First-principles data

At the r2SCAN+U and HSE06 level, ZnCoAl$_{4}$O$_{8}$ [F$\bar{4}$3m, no. 216] (remark: signs depend on the cell's orientation) shows a piezoelectric stress constant (e$_{14}$) of -0.02 C m⁻². According to r2SCAN and HSE06, melilite-type Sr$_{2}$CuSi$_{2}$O$_{7}$ (remark: signs depend on the cell's orientation) has a piezoelectric stress constant (e$_{14}$) of 0.22 C m⁻² and a piezoelectric stress constant (e$_{36}$) of -0.23 C m⁻². According to r2SCAN, beta-Li$_{3}$PO$_{4}$ (remark: signs depend on the cell's orientation) has a piezoelectric stress constant (e$_{15}$) of -0.22 C m⁻², a piezoelectric stress constant (e$_{24}$) of -0.22 C m⁻², a piezoelectric stress constant (e$_{31}$) of -0.33 C m⁻², a piezoelectric stress constant (e$_{32}$) of -0.32 C m⁻² and a piezoelectric stress constant (e$_{33}$) of 0.64 C m⁻². According to r2SCAN+rVV10 and r2SCAN, LaGaSe$_{2}$ [Pm, no. 6] (remark: signs depend on the cell's orientation) has a piezoelectric stress constant (e$_{11}$) of 0.39 C m⁻², a piezoelectric stress constant (e$_{12}$) of -0.58 C m⁻², a piezoelectric stress constant (e$_{13}$) of 0.17 C m⁻², a piezoelectric stress constant (e$_{15}$) of 0.00 C m⁻², a piezoelectric stress constant (e$_{24}$) of -0.45 C m⁻² and a piezoelectric stress constant (e$_{26}$) of -0.30 C m⁻². According to r2SCAN, Sr2(SO3)(SO4) [Cm] (remark: signs depend on the cell's orientation) has a piezoelectric stress constant (e$_{31}$) of -0.06 C m⁻², a piezoelectric stress constant (e$_{32}$) of -0.22 C m⁻², a piezoelectric stress constant (e$_{33}$) of -0.19 C m⁻² and a piezoelectric stress constant (e$_{35}$) of 0.09 C m⁻². At the r2SCAN level, CaZnOS [P6$_{3}$mc, no. 186] (remark: signs depend on the cell's orientation) shows a piezoelectric stress constant (e$_{15}$) of 0.54 C m⁻², a piezoelectric stress constant (e$_{31}$) of 0.67 C m⁻² and a piezoelectric stress constant (e$_{33}$) of -0.40 C m⁻². According to r2SCAN, ordered Ba$_{0.75}$Sr$_{0.25}$Si$_{2}$O$_{2}$N$_{2}$ [P1, no. 1] (remark: signs depend on the cell's orientation) has a piezoelectric stress constant (e$_{11}$) of -0.32 C m⁻², a piezoelectric stress constant (e$_{12}$) of -0.23 C m⁻², a piezoelectric stress constant (e$_{13}$) of 0.02 C m⁻², a piezoelectric stress constant (e$_{14}$) of 0.04 C m⁻², a piezoelectric stress constant (e$_{15}$) of -0.36 C m⁻² and a piezoelectric stress constant (e$_{16}$) of 0.10 C m⁻². At the r2SCAN level, Bi$_{2}$CrO$_{6}$ [Aea2, no. 41] (remark: signs depend on the cell's orientation) shows a piezoelectric stress constant (e$_{15}$) of -2.76 C m⁻², a piezoelectric stress constant (e$_{24}$) of -0.10 C m⁻², a piezoelectric stress constant (e$_{31}$) of -6.82 C m⁻², a piezoelectric stress constant (e$_{32}$) of -3.99 C m⁻² and a piezoelectric stress constant (e$_{33}$) of -6.77 C m⁻².